Computed values

compound, space group, case, theory, remark, result, observed
GeSiON2, Cm, -, DFT (r2SCAN), -, calculated bandgap 4.21 eV, -
epsilon1-Cu3Ge (001) surface, -, -, RPBE, -, "RPBE E_ads(O2, molecular) -0.38 eV", -
CdZn4Se5, I-4m2, "neutral Se vacancy defect, Se-rich", hybrid DFT (HSE06), -, energy of formation 3.01 eV, -
AgHgBr3, C2/m, -, r2SCAN+D4, -, mass density 6.00 g cm⁻³; E_hull (compound itself excluded from the hull) 28 meV/atom, -
Zr3WN6, Cmc21, -, "the study of doping limits (r2SCAN, against HSE06's band edges)", -, n-type dopability limit below the conduction-band minimum (CBM) -0.16 eV; p-type Fermi level limit above E_v 1.14 eV; larger of the n-type and p-type doping limits 1.14 eV, -
Er5NiS4, I4/m, -, DFT (r2SCAN), 4f moments left out, magnetic moment per atom 0.00 Bohr magnetons per atom, -
Rb2Te2, P-62m, -, r2SCAN+rVV10, -, magnetic moment per atom 0.00 Bohr magnetons per atom, -
Mn2FeSi (110) surface, F-43m, -, PET-MAD, -, "E_ads(N2, molecular) (MLIP energies and geometries) -1.45 eV", -
Li5SbO5, C2/m, -, "r2SCAN (on a learned potential's structures, which DFT didn't relax again where its forces were small, with any size correction from that potential's own relaxations)", here with no correction for the supercell's size, V_O hopping barrier E_mig for the easiest percolating pathway 0.66 eV, -
Ti2GeSi, P21/m, Pb in dilute solid solution, DFT (r2SCAN), -, lead heat of solution 2.30 eV; Pb solution enthalpy at saturation 2.30 eV; ΔV_rel(Pb) 11.5 Å³, -
La5RhBi2 (100) surface, Pnma, -, r2SCAN+rVV10, -, surface formation energy 0.94 J/m2, -
CuInAl4S8, R3m, -, DFT (r2SCAN), -, mass density 3.48 g cm⁻³; E_hull (compound itself excluded from the hull) 29 meV/atom; atomization energy per atom 4.22 eV/atom, -
Nb8Mo7AsO32, Fmm2, -, r2SCAN+U, -, formation energy from the elements -2.53 eV/atom, -
Hf2ZrAs (110) surface, P42/n, -, DFT (r2SCAN), "on (110), next to Hf and Zr", "energy of dissociatively adsorbed NH3 with adjacent fragments, using the r²SCAN functional -3.04 eV", -
Ba2TiO4, P21/c, -, r2SCAN+rVV10, -, mass density 5.24 g cm⁻³; E_hull (compound itself excluded from the hull) 7 meV/atom; atomization energy per atom 6.29 eV/atom, density 5.3 g/cm³ (pycnometric)
KAgSe, P4/nmm, -, r2SCAN+rVV10, -, mass density 4.93 g cm⁻³; E_hull (compound itself excluded from the hull) 9 meV/atom; atomization energy per atom 3.05 eV/atom, "density 4.84 g/cm³ (PbFCl type, X-ray density, X-ray diffraction)"